Calculated properties

formula; space group; system; method; remark; result
β-Si3N4(0001) with 6.0 F and 6.0 NH per nm²; -; "Cl atom (bonded to Al; one of 3 alike) of intact adsorbed AlCl3, coverage 0.67 per nm²"; r2SCAN ΔSCF on r2SCAN+rVV10 geometries; not checked against measurements; "core-level Cl 2p3/2 binding-energy shift (relative to Cl bonded to Al in gaseous AlCl3) -1.81 eV; initial-state part of the Cl 2p3/2 shift (relative to Cl bonded to Al in gaseous AlCl3) -0.90 eV; final-state (screening) part of the Cl 2p3/2 shift (relative to Cl bonded to Al in gaseous AlCl3) -0.91 eV"
Ru(101̄0) + 8.7 I/nm² (adsorbed on the bare surface); -; reaction I(g) → I(surface), surface unit cell of 0.92 nm²; r2SCAN+rVV10; "this method missed its lab check; its electronic state is in doubt; r2SCAN+rVV10's magnetism here may be an artefact"; mean reaction energy (from zero up to this coverage) -3.15 eV
cubic Mo; No. 229; (100) cleavage through a layer of substitutional Pb on Mo sites, 2.52 Pb atoms/nm² (1 per 4 primitive surface cells), charge-neutral supercell, cleaved between atomic layers 1.58 Å apart; r2SCAN+rVV10 on r2SCAN geometries; "not checked against measurements; r2SCAN probably overstates the clean faces' magnetism"; relaxed work of separation (both faces together) 5.77 J/m²
HCOOH* → COOH* + H* on EtCp-precovered Ir(111) (1.2 EtCp/nm²); -; 1.61 nm² surface supercell; rev-vdW-DF2; this method missed its lab check on clean surfaces' barriers; "activation barrier from the adsorbed reactant 0.58 eV; reverse activation barrier from the separately adsorbed products 1.31 eV"
cubic As1 In1; No. 216; [211] tensile deformation with full transverse and shear relaxation; DFT (r2SCAN); -; "transverse strain (along [01-1], at 15% tensile strain) -3.4 %; transverse strain (along [01-1], at 17.5% tensile strain) -3.7 %; transverse strain (along [01-1], at 20% tensile strain) -3.9 %; transverse strain (along [01-1], at 21.2% tensile strain) -3.9 %; transverse strain (along [01-1], at 22.5% tensile strain) -3.7 %"
Mg/Ta co-substituted Pca2₁ ZrO₂ (Mg on 6.25% of cation sites, Ta on 12.5% of cation sites); -; cell and ions relaxed to zero stress, single Zr₂₆Ta₄Mg₂O₆₄ SQS cell, single-domain state, 1 along the long axis, 3 along P measured from the fluorite phase; DFT (r2SCAN); not checked against measurements; "piezoelectric constant d33 -2.1 pm/V; piezoelectric constant d31 -7.0 pm/V; piezoelectric constant d32 -2.5 pm/V; piezoelectric constant d15 -5.1 pm/V; piezoelectric constant d24 9.0 pm/V; piezoelectric constant d33,f of a clamped film (along c) -4.45 pm/V"
beta-Ga₂O₃; No. 12; titanium-lithium pair (Ti_{Ga}–Li_{Ga}), charge +1, spin 1, on the Ga site with 4 O at a mean 1.84 Å and the Ga site with 6 O at a mean 2.00 Å, about C1 symmetry, nucleus: Li with 4 O at 1.84 to 1.95 Å, part of the defect, 1.93 Å from the atom with the most spin; hybrid DFT (HSE06); -; "principal ⁷Li hyperfine value (smallest in size) -0.62 MHz; principal ⁷Li hyperfine value (middle in size) -2.80 MHz; principal ⁷Li hyperfine value (largest in size) -5.32 MHz"
FE Hf₀.₅Zr₀.₅O₂(111) (Pca2_1) between (111)-oriented platinum plates with no voltage across them; -; 6 cation planes thick, ordered alloy, fcc Pt strained to fit the film, abrupt single-domain model, polarization counted from cubic fluorite, with Si in place of all the outermost cations at its top interface, polarized away from the top interface; RPBE on r2SCAN+rVV10 geometries; "not checked against measurements; an electrode reconstructed; rough, as the potential in the film isn't linear; the film became distorted at an interface; an electrode reconstructed in the reference capacitor"; shift of the top interface's electron barrier from the stoichiometric interface's 1.09 eV
Si vacancy with N in place of C beside it near the interface of SiO2 on the polar faces of 4H-SiC; -; distance from interface 1 3.2 Å, within 4H-SiC, (0001) Si-face in contact with SiO₂; hybrid DFT (HSE06); "one site in one model; shallow levels aren't counted; the defect moves or rebonds away from this site; its rebonding leaves an atom further out short of a bond; a broken-symmetry spin state"; "stable charge with the Fermi level at the VBM of 4H-SiC 3 e; stable charge with the Fermi level at the CBM of 4H-SiC -3 e"
wurtzite ZnO; No. 186; arsenic replacing oxygen (As_{O}), total spin moment of 0 μB in the +3 charge state and 1 μB in the +2 charge state; DFT (r2SCAN); "it has rearranged away from the named sites; the same atoms are lower as another defect; one charge is never the lowest (negative U)"; "mass-weighted displacement ΔQ between the charge states (+3/+2) 13.57 amu^½ Å; largest displacement of an atom between the charge states (+3/+2) 1.01 Å"
dissociation of adsorbed Si₂H₆ into adsorbed SiH₃SiH₂ and H on Cl-precovered Rh(211) (5.6 Cl atoms per nm²); -; 1.07 nm² surface supercell; harmonic transition-state theory on r2SCAN+rVV10//rev-vdW-DF2; "the same calculation in rev-vdW-DF2 missed its lab check on clean surfaces' barriers; an adsorbed state may be short-lived; only a state on top of the layer, and a chemisorbed one may have been missed; it may split as it lands; the saddle has no imaginary mode on a rigid slab; the saddle is mainly another motion than the bond's breaking; the slab's lower magnetic state isn't used"; "log10 of the forward rate constant in s⁻¹ (200 °C) 11.1; log10 of the forward rate constant in s⁻¹ (300 °C) 11.2; log10 of the forward rate constant in s⁻¹ (400 °C) 11.3"
H-terminated Ge(110) (one H per top Ge atom) with 6.6 H per nm² replaced by Br; -; removal of one surface atom as GeBr4(g), surface unit cell of 1.36 nm²; r2SCAN+rVV10; "not checked against measurements; an upper bound"; removal energy (at the easiest site found, with any ligands taken from the surface) 3.31 eV
clean rutile TiO₂(110); -; ordered monolayer of the alcohol C8H18O (R-OH → RO* + H*, R = octyl, H* on a surface anion); optB88-vdW on rev-vdW-DF2 geometries; "not checked against measurements; sensitive to the slab's thickness; a small difference, which magnifies errors; at one density or more, protons moved, so the layer isn't quite the equation's product"; "reaction energy per added molecule (on going from 2.61 to 3.49 per nm², negative if favourable) -2.5 eV; reaction energy per added molecule (on going from 3.49 to 5.23 per nm², negative if favourable) -1.1 eV"
the gas-phase dissociation Nb(O)HEt2 → Nb(O)Et2 + H; -; -; r2SCAN-D4//ωB97X-D3(BJ); not checked against measurements; bond dissociation energy at 0 K 2.97 eV
hexagonal wurtzite CdS (P6₃mc) containing 2.8×10²⁰ I per cm³ on S sites, 1.39% of them; -; periodically arranged neutral dopants, cell fixed to the undoped r2SCAN+rVV10 one; DFT (r2SCAN); the same calculation in HSE06 missed its lab check; change from spin-orbit coupling in the optical effective mass (undoped host with as many electrons in rigid bands) 0.0 %
gaseous MnCp(CO)(CNMe)⁻; -; doublet, anion of: carbonyl(cyclopentadienyl)(methyl isocyanide)manganese; PBE0-D3(BJ)//ωB97X-D3(BJ); the quartet is spin-contaminated, so the true gap may differ much; electronic energy of the quartet relative to the doublet 0.67 eV
amorphous Ga-Zn oxide (Ga:Zn = 2:1); -; "O atom (bonded to 3 Ga and 1 Zn; 2.90 Å from the defect) at an O vacancy holding two H (charge +2; as one H on metal and a hydroxyl; the missing O was bonded to 2 Ga and 1 Zn; nearest metals Ga at 1.7 Å, Zn at 2.0 Å, Ga at 2.5 Å, Zn at 2.9 Å and Ga at 3.1 Å)"; LAK on r2SCAN geometries; "such values missed their lab check; a learned potential made the glass; includes a lasting rearrangement of the glass"; quadrupole coupling C_Q of ¹⁷O -3.42 MHz
reaction Pt(MeCp)(CH3)3* + H* → Pt(MeCp)(CH3)2* + CH4* on Pt(111); -; -; RPBE//rev-vdW-DF2; -; activation barrier from the separately adsorbed reactants 1.39 eV
initial complex formed between Al(C₂H₅)₃ and CH₃SH in the gas phase before protolytic cleavage to Al(C₂H₅)₂(CH₃S) and C₂H₆; -; calculated as a singlet; ωB97X-D3(BJ); -; "Al-C distance (bond that the reaction breaks) 1.98 Å; Al-C Mayer bond order (bond that the reaction breaks) 1.01; H-S distance (bond that the reaction breaks) 1.34 Å; H-S Mayer bond order (bond that the reaction breaks) 0.94; Al-S distance (bond that the reaction forms) 2.51 Å; Al-S Mayer bond order (bond that the reaction forms) 0.43"
a-InGaZnO (In:Ga:Zn = 3:2:1); -; "Ga atom (bonded to 5 O; 3.31 Å from the defect) at interstitial H (charge -1; as H on metal; nearest metals In at 1.8 Å, Ga at 2.4 Å, Ga at 2.9 Å, In at 2.9 Å and Zn at 3.0 Å)"; DFT (r2SCAN); "such values missed their lab check; a learned potential made the glass; usually not the lowest form at this charge"; "quadrupole coupling C_Q of ⁷¹Ga -28.3 MHz; field-gradient asymmetry η 0.27"
Nb at an Zr site in a-ZrB₂; -; unweighted average over sites; DFT (r2SCAN); "not checked against measurements; a learned potential made the glass; sites were chosen for an easy hop of the host's atom"; "binding energy to a neighbouring Zr vacancy (positive if they attract) -0.07 eV; barrier to hop into a neighbouring Zr vacancy 1.97 eV; activation energy of the vacancy hop relative to Zr's own (barrier difference less binding) 0.74 eV"
a regular Si-N bond near the interface of nitrided SiO2 on Si(001); -; 1.5 Å into the amorphous SiO2 from interface 1, total charge 0, reaction: Si-N + NH3 → Si-NH2 + H-N; r2SCAN + transition-state theory with a kT/h prefactor; "one path at one site in one model; the bonds that change differ from those named; not checked against measurements"; "log10 of the zero-point-corrected forward rate per second (at 125 °C) 3.8; log10 of the zero-point-corrected forward rate per second (at 400 °C) 7.7; log10 of the zero-point-corrected reverse rate per second (at 125 °C) 8.9; log10 of the zero-point-corrected reverse rate per second (at 400 °C) 10.8"
corundum (Al₂O₃); -; copper-carbon pair (Cuᵢ–C_{O}), charge +1, spin 1, about C1 symmetry, nucleus: Cu with 1 C at 1.89 Å, 5 O at 1.98 to 2.11 Å and 2 Al at 2.21 to 2.27 Å, part of the defect, 1.89 Å from the atom with the most spin; DD-PBE0 on HSE06 geometries; not checked against measurements; quadrupole coupling eQVzz/h of ⁶³Cu -66.5 MHz
w-AlN; -; vacancy-yttrium pair (v_{Al}–Y_{Al}), charge -1, spin 1, about Cs symmetry, nucleus: Al with 4 N at 1.87 to 1.89 Å, 1.88 Å from the atom with the most spin, mean of 2 alike; r2SCAN on HSE06 geometries; -; net spin on the atom (in its Voronoi cell) 0.002 electrons
the reaction Cu(hfac)(cod)(g) + Al(CH3CH(CH2)CH3)3(g) → CuAl(s) + cod(g) + 1/3 CH3C(CH2)CH3(g) + 14/3 CH2CCH2(g) + 5/3 CO(g) + 1/3 H2O(g) + 6 HF(g); -; cod: 1,5-cyclooctadiene, hfac: hexafluoroacetylacetonate; ωB97M(2) with measured sublimation enthalpies and rev-vdW-DF2's formation energy of the solid; the same calculation in ωB97M-V missed its lab check; reaction enthalpy at 298 K 9.00 eV
α-cristobalite SiO2(101) with 2.4 OSiMe3 and 2.4 OH per nm²; -; "N atom (in a molecule with no bond to the surface; bonded to C and N; accepting an H bond from O) of intact adsorbed 1,2,4-triazole, coverage 0.61 per nm²"; r2SCAN ΔSCF on r2SCAN+rVV10 geometries; "its lab check passed, but had no case like this; one of several forms of this termination"; core-level N 1s binding energy (from the vacuum level of the adsorbate-free surface, calibrated to one measured line) 404.90 eV
m-HfO₂; -; titanium-barium pair (Ti_{Hf}–Ba_{Hf}), charge -1, spin 1/2, about C1 symmetry, nucleus: O with 3 Hf at 2.05 to 2.11 Å, 2.59 Å from the atom with the most spin; hybrid DFT (HSE06); this charge is never the stable one; "isotropic ¹⁷O hyperfine coupling a -8.54 MHz; axial ¹⁷O hyperfine coupling b (A∥ = a + 2b) -4.93 MHz; quadrupole coupling eQVzz/h of ¹⁷O -0.72 MHz; field-gradient asymmetry η 0.66; net spin on the atom (in its Voronoi cell) 0.027 electrons; net s spin on the atom (in its PAW sphere) 0.001 electrons"
bare Si₀.₅Ge₀.₅(100) in the p(2×2) buckled-dimer reconstruction; -; "C atom (in C2H5Zn; bonded to 2 H, C and Zn) of reacted ZnEt2 (split into C2H5Zn (on Ge) and C2H5 (on Si)), coverage 0.82 × 10¹⁴ cm⁻²"; r2SCAN ΔSCF on r2SCAN+rVV10 geometries; "its lab check passed, but had no case like this; one random arrangement of the alloy; other products may be lower"; core-level C 1s binding energy (from the vacuum level of the adsorbate-free surface, calibrated to one measured line) 288.79 eV
Ti₃AlC(001)/m-HfO₂(001)/Ti₃AlC(001) stack; -; "Nb on Hf's site (2.2 Å into the monoclinic HfO2(001) from the electrode's outer plane; nearest its centre are Nb at 0.0 Å, O at 1.9 Å and O at 2.0 Å) in a stack"; PBEsol on r2SCAN geometries; "atoms' shifts narrowly missed their lab check; one small model of the interface; the stack's own moments are left out"; "initial-state Hf 4f binding-energy shift caused by the defect (one atom 3.7 Å from the defect's centre, the higher in value of 2 sorts there) 0.02 eV; initial-state Ti 2p binding-energy shift caused by the defect (one atom 3.9 Å from the defect's centre) 0.05 eV"
gaseous Mo(HCOO)CpCl2; -; -; ωB97M-V//ωB97X-D3(BJ); the singlet is spin-contaminated, so the true gap may be twice this; energy of the singlet relative to the triplet 26.9 kJ/mol
NH₂ adsorbed on As-S dimer-terminated GaAs(100)-(2×2); -; non-dissociative adsorption, θ = 0.78 nm⁻²; r2SCAN+rVV10; a bond of the surface opens; "shortest bond from adsorbate N to surface As 1.85 Å; largest change in N-H bond length on adsorption -0.014 Å"
a-InGaZnO (In:Ga:Zn = 2:1:1); -; O atom (neighbours Zn at 1.91 Å (which has 3 O), Zn at 1.97 Å (4 O), In at 2.15 Å (5 O), Zn at 2.19 Å (5 O)), pristine structure from quench run 7, 1 eV line broadening, absolute energy scale set by the measured peak of ZnO; r2SCAN with half a core hole; "such values missed their lab check; a learned potential made the glass"; "onset of the O K-edge absorption (where the cross-section reaches 0.25 Mb) 531.95 eV; centroid of the O K-edge absorption (over 528 to 548 eV) 538.51 eV; peak energy of the O K-edge absorption (1st of 3 peaks) 534.8 eV; peak energy of the O K-edge absorption (2nd of 3 peaks) 537.6 eV; peak energy of the O K-edge absorption (3rd of 3 peaks) 541.8 eV"